Computed values

Mg₃AuZn₂ intermetallic (space group P4/mmm), (1 1 0)-oriented surface, 7.0 Å film / GGA-PBEsol (remark: doubtful: the cells may differ in a second way, such as a distortion that only some of them made, so their differences needn't come from the stated change) / surface energy: 0.86 J/m²
Co2PdNi (space group P-6m2) / r2SCAN+SOC / density of states within about 0.2 eV of the Fermi level: 0.906 states/eV per atom / largest spin moment on one atom: 1.981 μB / largest orbital moment on one atom, in size: 0.079 μB